DFT results

bare CoSi2(111), ending in a Si-Co-Si trilayer, reaction C5H14NSi* → CH3* + C4H11NSi* at a full inhibitor layer of (dimethylamino)trimethylsilane (bound by SiMe3(NMe2) → SiC5H14N* + H*; 2.7 per nm²), 1.10 nm² cell; transition-state theory on optB88-vdW//r2SCAN+rVV10 (remark: r2SCAN+rVV10 missed its lab check on layers' densities and losses; the products may lie far above their lowest places; with estimated vibrations); base-10 logarithm of the reverse rate coefficient in s⁻¹ at 250 °C: -7.6
amorphous InGaZnO4 with 6.9 OH per nm², reaction Ru(PhEt)(Et-chd) → Ru(PhEt)* + Et-chd (Ru(PhEt)(Et-chd) = (1-ethyl-1,4-cyclohexadiene)(ethylbenzene)ruthenium), 1.16 nm² cell, gas at 10 Pa; transition-state theory on HSE06-D3(BJ)//r2SCAN+rVV10 (remark: r2SCAN+rVV10 missed its lab check on sticking probabilities; a lower path may exist; one patch of a glass that a learned potential made; the saddle may be that of another motion; the slab has a lower form; with estimated vibrations); base-10 logarithm of the reverse rate coefficient in s⁻¹ at 250 °C: 5.3; log10 of the reaction probability per impingement at T = 250 °C: -9.3
bare W(110), reaction HfCp2Cl2 → Hf(C5H5)2Cl* + Cl* (HfCp2Cl2 = dichlorobis(cyclopentadienyl)hafnium) at a full inhibitor layer of butanethiol (bound by BuSH → C4H9S* + ½ H2; 6.1 per nm²), less one molecule per cell,, 1.48 nm² cell, gas at 10 Pa; transition-state theory on optB88-vdW//r2SCAN+rVV10 (remark: not checked against measurements; a product has no bond to the surface, and might desorb; from a constrained structure, not a true saddle; its electronic state is in doubt; the reference layer relaxed to a lower form; with estimated vibrations); base-10 logarithm of the reverse rate coefficient in s⁻¹ at 250 °C: 9.7
wz-CoO(0001) with 5.7 bridging OH nm⁻², as a model of the native oxide on cobalt, reaction MoCl5 → MoCl4* + Cl* at a full inhibitor layer of butanethiol (bound by BuSH + OH* → C4H9S* + H2O; 5.7 per nm²), lateral cell area 1.40 nm², under 10 Pa of gas; transition-state theory on r2SCAN+rVV10 (remark: not checked against measurements; a higher saddle may lie on the way; a surface atom is drawn up, over an unknown barrier; from a constrained structure, not a true saddle; its electronic state is in doubt; other bonds change too; the inhibitors move aside, over an unknown barrier; the top is only an upper limit; the top may be a constrained point on the way into the layer; with estimated vibrations); base-10 logarithm of the reverse rate coefficient in s⁻¹ at 400 °C: -1.0
amorphous Ta2O5 surface with an OH density of 4.7 nm⁻² and chemisorbed O-Mo(PhEt)(PhEt·H)* formed when Mo(PhEt)2 reacts at O-H* with H transferred to one ethylbenzene ligand, reaction Mo(PhEt)(PhEt·H)* + H2 → MoH(PhEt)* + PhEt·H2, lateral cell area 1.27 nm², under 10 Pa of gas; transition-state theory on HSE06-D3(BJ)//r2SCAN+rVV10 (remark: not checked against measurements; a lower path may exist; a structure isn't fully relaxed; its electronic state is in doubt; one patch of a glass that a learned potential made; the precursor's own reaction is doubtful; the reference surface isn't in its lowest form; the saddle may be that of another motion; the slab has a lower form; the surface rearranged as it relaxed); base-10 logarithm of the reverse rate coefficient in s⁻¹ at 250 °C: 8.2; log10 of the reaction probability per impingement at T = 250 °C: -9.8
θ-TaN(0001), with a full layer of NH in the places of the next N, reaction N-H* + MoF6 → N-MoF5* + HF, 0.89 nm² cell, gas at 10 Pa; transition-state theory on optB88-vdW//r2SCAN+rVV10 (remark: r2SCAN+rVV10 missed its lab check on sticking probabilities; its electronic state is in doubt); base-10 logarithm of the reverse rate coefficient in s⁻¹ at 250 °C: 0.9; log10 of the reaction probability per impingement at T = 250 °C: -5.9
pristine Ru(0001), reaction C2H5S* + H2 → C2H6S + H* at a full inhibitor layer of diethyl sulfide (bound by Et2S → C2H5S* + C2H5*; 2.5 per nm²), lateral cell area 1.57 nm², under 10 Pa of gas; transition-state theory on r2SCAN+rVV10 (remark: this method missed its lab check on layers' densities and losses; the reference surface relaxed to a lower form); base-10 logarithm of the reverse rate coefficient in s⁻¹ at 250 °C: 12.8; kB T² d ln k_des/dT for the gaseous product at 250 °C: 0.87 eV; log₁₀ of the Arrhenius prefactor for desorption of the gaseous reaction product, in s⁻¹, at 250 °C: 17.7; log10 of the first-order rate constant for desorption of the gaseous product in s⁻¹ at 250 °C: 9.3; log10 of the reaction probability per impingement at T = 250 °C: -14.0
α-cristobalite SiO2(101) with a surface NH2 density of 4.9 nm⁻², reaction N-H* + MoOCl4 → N-MoOCl3* + HCl, lateral cell area 1.63 nm², under 10 Pa of gas; transition-state theory on optB88-vdW//r2SCAN+rVV10 (remark: r2SCAN+rVV10 missed its lab check on sticking probabilities; the adsorbed by-product has given its proton to another atom; the slab has a lower form; the surface is metastable, as it has a lower form); base-10 logarithm of the reverse rate coefficient in s⁻¹ at 250 °C: 4.8
non-crystalline Al2O3 with 7.2 surface OH groups per square nanometer, reaction [C6H5FN]* + MoCl5 → Cl* + [C6H5FN]MoCl4 at a full inhibitor layer of FC6H4NH2 (bound by FC6H4NH2 + OH* → C6H5NF* + H2O; 3.6 per nm²), lateral cell area 1.11 nm², under 10 Pa of gas; transition-state theory on HSE06-D3(BJ)//r2SCAN+rVV10 (remark: not checked against measurements; from a constrained structure, not a true saddle; in the adsorbed product the ligand only bridges to the surface; one patch of a glass that a learned potential made; the constraint may raise the top; the slab has a lower form; with estimated vibrations); base-10 logarithm of the reverse rate coefficient in s⁻¹ at 400 °C: 12.7
Si(100)-(2×1), with one H on each dimer atom, reaction MoO2(acac)2 → MoC10H14O5* + O* (MoO2(acac)2 = bis(acetylacetonato)dioxomolybdenum), 2.36 nm² cell, gas at 10 Pa; transition-state theory on r2SCAN+rVV10 (remark: this method missed its lab check on sticking probabilities; other bonds change too); base-10 logarithm of the reverse rate coefficient in s⁻¹ at 250 °C: -0.6
pristine Cu(111), reaction HfI4 → HfI3* + I* at a full inhibitor layer of butylphosphonic acid (bound by BuPO3H2 → PC4H10O3* + ½ H2; 5.4 per nm²), lateral cell area 1.48 nm², under 10 Pa of gas; transition-state theory on optB88-vdW//r2SCAN+rVV10 (remark: not checked against measurements; a higher saddle may lie on the way; a product has no bond to the surface, and might desorb; a surface atom is drawn up, over an unknown barrier; an inhibitor lifts off the surface, over an unknown barrier; an unconfirmed saddle; includes a rearrangement of the surface; the inhibitors move aside, over an unknown barrier; with estimated vibrations); base-10 logarithm of the reverse rate coefficient in s⁻¹ at 250 °C: 8.0
bare TiN(100) surface, reaction [CH2O3S]H* + RuO4 → [CH2O3S]ORuO2(OH)* at a full inhibitor layer of methanesulfonic acid (bound by MeSO3H → CH3SO3* + ½ H2; 5.6 per nm²), lateral cell area 1.78 nm², under 10 Pa of gas; transition-state theory on rev-vdW-DF2//r2SCAN+rVV10 (remark: not checked against measurements; an unconfirmed saddle; its electronic state is in doubt; with estimated vibrations); base-10 logarithm of the reverse rate coefficient in s⁻¹ at 250 °C: -3.0; log10 of the reaction probability per impingement at T = 250 °C: -14.9
Mo(110) with a (2×1) overlayer of 0.5 ML O in threefold hollow sites, reaction Hf(NMe2)4 → C8H23HfN4* + H* (by C-H scission, on the surface's metal atoms; Hf(NMe2)4 = tetrakis(dimethylamido)hafnium) at a full inhibitor layer of aniline (bound by aniline → C6H6N* + ½ H2; 3.9 per nm²), lateral cell area 1.82 nm², under 10 Pa of gas; transition-state theory on r2SCAN+rVV10 (remark: not checked against measurements; a product has no bond to the surface, and might desorb; the inhibitors move aside, over an unknown barrier; with estimated vibrations); base-10 logarithm of the reverse rate coefficient in s⁻¹ at 250 °C: 8.5
bare NiSi(010) surface, indexed in Pnma with b as the shortest axis, reaction MoO2Cl2 → MoO2Cl* + Cl*, lateral cell area 1.13 nm², under 10 Pa of gas; transition-state theory on r2SCAN+rVV10 (remark: this method missed its lab check on sticking probabilities; a higher saddle may lie on the way; its electronic state is in doubt; the path was followed in a higher electronic state; the saddle may be that of another motion; the slab has a lower form); base-10 logarithm of the reverse rate coefficient in s⁻¹ at 250 °C: -0.7
amorphous WO3 with 4.1 OH per nm² (a model of tungsten's native oxide), carrying the product of O-H* + Ru(cymene)(chd) → O-Ru(chd)(cymene·H)*, reaction Ru(chd)(cymene·H)* + H2 → RuH(chd)* + cymene·H2 (with further changes of bonds), lateral cell area 1.46 nm², under 10 Pa of gas; transition-state theory on r2SCAN+rVV10 (remark: not checked against measurements; a lower path may exist; one patch of a glass that a learned potential made; other bonds change too); base-10 logarithm of the reverse rate coefficient in s⁻¹ at 250 °C: 2.7
pristine Pt(111), reaction C5H14NSi* → CH2* + C4H12NSi* at a full inhibitor layer of (dimethylamino)trimethylsilane (bound by SiMe3(NMe2) → SiC5H14N* + ½ H2; 1.8 per nm²), cell footprint 1.67 nm²; transition-state theory on rev-vdW-DF2//r2SCAN+rVV10 (remark: r2SCAN+rVV10 missed its lab check on layers' densities and losses; the products may lie far above their lowest places; with estimated vibrations); base-10 logarithm of the reverse rate coefficient in s⁻¹ at 250 °C: 6.5
amorphous Si3N4 with 4.3 NH2 and 4.3 NH per nm², carrying the product of N-H* + MoCp2H2 → N-MoH2(C5H5)* + CpH, reaction MoH2(C5H5)* + H2 → MoH3(C5H5)* + H* (with that H on an atom that held the fragment), lateral cell area 1.16 nm², under 10 Pa of gas; transition-state theory on rev-vdW-DF2//r2SCAN+rVV10 (remark: not checked against measurements; its edge-sharing tetrahedra may be unusually reactive; one patch of a glass that a learned potential made; the slab has a lower form); base-10 logarithm of the reverse rate coefficient in s⁻¹ at 250 °C: 8.4
clean C54-TiSi2(001), reaction C4H9S* → C4H9* + S* at a full inhibitor layer of butanethiol (bound by BuSH → C4H9S* + H*; 5.1 per nm²), cell footprint 1.57 nm²; transition-state theory on rev-vdW-DF2//r2SCAN+rVV10 (remark: r2SCAN+rVV10 missed its lab check on layers' densities and losses; the products may lie far above their lowest places; the slab has a lower form; with estimated vibrations); base-10 logarithm of the reverse rate coefficient in s⁻¹ at 250 °C: 8.7
hydroxylated (0001) surface of hexagonal La2O3 with 10.0 OH groups per nm², reaction MoCl5 → MoCl4* + Cl*, lateral cell area 1.20 nm², under 10 Pa of gas; transition-state theory on optB88-vdW//r2SCAN+rVV10 (remark: r2SCAN+rVV10 missed its lab check on sticking probabilities; a higher saddle may lie on the way; a lower path may exist; other bonds change too; the slab has a lower form; the surface has many forms, and lower ones may exist); base-10 logarithm of the reverse rate coefficient in s⁻¹ at 250 °C: 10.0
pristine Co(0001), reaction Hf(NMe2)4 → C8H23HfN4* + H* (by C-H scission; Hf(NMe2)4 = tetrakis(dimethylamido)hafnium) at a full inhibitor layer of butanal (bound by butanal → C4H7O* + ½ H2; 6.1 per nm²), less one molecule per cell,, lateral cell area 1.47 nm², under 10 Pa of gas; transition-state theory on optB88-vdW//r2SCAN+rVV10 (remark: not checked against measurements; a product has no bond to the surface, and might desorb; an unconfirmed saddle; the inhibitors move aside, over an unknown barrier; the reference layer relaxed to a lower form; with estimated vibrations); base-10 logarithm of the reverse rate coefficient in s⁻¹ at 250 °C: 4.8
non-crystalline HfO2 with 6.7 surface OH groups per square nanometer, reaction MoCl5 → MoCl4* + Cl* at a full inhibitor layer of acetylacetone (enol) (bound by Hacac + OH* → C5H7O2* + H2O; 3.3 per nm²), less one molecule per cell,, lateral cell area 1.19 nm², under 10 Pa of gas; transition-state theory on optB88-vdW//r2SCAN+rVV10 (remark: not checked against measurements; from a constrained structure, not a true saddle; one patch of a glass that a learned potential made; other bonds change too; the inhibitors move aside, over an unknown barrier; the top may be a constrained point on the way into the layer; with estimated vibrations); base-10 logarithm of the reverse rate coefficient in s⁻¹ at 400 °C: 4.6
GaN(0001) with 0.75 ML OH + 0.25 ML H2O on the surface Ga atoms, reaction O-H* + HfCl4 → O-HfCl3* + HCl, lateral cell area 1.05 nm², under 10 Pa of gas; transition-state theory on HSE06-D3(BJ)//r2SCAN+rVV10 (remark: r2SCAN+rVV10 missed its lab check on sticking probabilities; a lower path may exist; other bonds change too; the polar slab has an unscreened field; the slab has a lower form); base-10 logarithm of the reverse rate coefficient in s⁻¹ at 250 °C: 7.8; log10 of the reaction probability per impingement at T = 250 °C: 0.0